DFT results

| Crystal | Space group | Case | Method | Remark | Result |
|---|---|---|---|---|---|
| IrSi deposition on the Si-terminated (011) face of IrSi (indexed with b < a < c) by thermal ALD with successive exposures to IrCl(CO)3 and SiH3CH3 | - | doses: 10 Pa for 2 s then 100 Pa for 10 s, with 5 s purges | a mean-field microkinetic model on RPBE//rev-vdW-DF2 (worse than guessing on published processes) | this model missed its lab check; growth from the precursor alone may be false; the model has no sink for the precursor's carbon, so any that stays limits growth; some by-products' volatility is assumed; a dose's limit may be the assumed depth at some temperatures | minimum temperature of the ALD window, scanned from 50 to 400 °C 225 °C |
| the reaction TiF2* → TiF* + F* on Al-terminated Al3Ti(110) | - | - | optB88-vdW//rev-vdW-DF2 | the same calculation in rev-vdW-DF2 missed its lab check | forward activation barrier from the adsorbed reactant 1.08 eV |
| HfSiO4 | I41/amd | Cl at an interstitial site, in the growth that favours it most, with chemical potentials relative to the elements of -1.2 eV for Cl | r2SCAN with HSE06 band edges | a lower state may be missing; not checked against measurements | defect formation energy ΔH_D,q (q = +2, E_F = E_V) 4.14 eV; defect formation energy ΔH_D,q (q = +1, E_F = E_V) 4.88 eV; defect formation energy ΔH_D,q (q = 0, E_F = E_V) 7.49 eV; defect formation energy ΔH_D,q (q = -1, E_F = E_V) 10.15 eV; defect formation energy ΔH_D,q (q = -2, E_F = E_V) 16.63 eV; E_form (E_F at midgap) 6.53 eV |
| conversion of adsorbed C2H5 and adsorbed oxygen into adsorbed CH3CH and adsorbed OH on Ni(111) | - | - | harmonic transition-state theory on optB88-vdW//rev-vdW-DF2 | the same calculation in rev-vdW-DF2 missed its lab check on barriers | log10 of the forward rate coefficient in s⁻¹ per surface site at 200 °C, for unit coverages of the reactants 1.2; log10 of the forward rate coefficient in s⁻¹ per surface site at 300 °C, for unit coverages of the reactants 3.3; log10 of the forward rate coefficient in s⁻¹ per surface site at 400 °C, for unit coverages of the reactants 4.8; log10(k_rev/s⁻¹) at 300 °C, per site at unit coverages 2.7 |
| rhombohedral Sb2Te3 | R-3m | Zn at an interstitial site | DD-RSH-CAM | - | shortest Zn–Te bond length, q = +2 2.60 Å |
| amorphous Ta2O5 with 4.7 OH/nm² | - | reaction Hf(NMe2)4 → HfC8H24N4(H2)* (in which the surface's O-H bond parts, with what it took from the surface in brackets; Hf(NMe2)4 = tetrakis(dimethylamido)hafnium) at a full inhibitor layer of bis(dimethylamino)dimethylsilane (bound by SiMe2(NMe2)2 + H* → SiC4H12N* + C2H7N; 3.1 per nm²), less one molecule per cell,, 1.27 nm² cell | rev-vdW-DF2//r2SCAN+rVV10 | not checked against measurements; a lower path may exist; from a constrained structure, not a true saddle; one patch of a glass that a learned potential made; the slab has a lower form | energy of the transition state with respect to the separated reactants 0.14 eV; activation energy E_a referenced to the adsorbed state 0.78 eV |
| zirconium vacancy at the silicon-terminated (010) face of ZrSi in the CrB structure | - | ideal cut, lowest-energy termination | PBEsol + transition-state theory with r2SCAN vibrations | the same calculation in r2SCAN missed its lab check on pure metals' adatoms | log10 of the single-defect diffusivity in the [001] direction in cm² s⁻¹ at 300 °C -25.3; log10(δD_s / cm³ s⁻¹) at 100 °C along [001], stoichiometric crystal -71.5; log10(δD_s / cm³ s⁻¹) at 300 °C along [001], stoichiometric crystal -49.2; log10(δD_s / cm³ s⁻¹) at 400 °C along [001], stoichiometric crystal -43.1 |
| added Ru atom in a-Ru50Zr50 | - | relaxed from the largest voids, mean over sites | PBEsol on r2SCAN geometries | not checked against measurements; a learned potential made the glass | solution energy referenced to bulk Ru -0.08 eV; solution energy at the saddle point of the lowest-barrier hop, relative to bulk Ru 1.09 eV |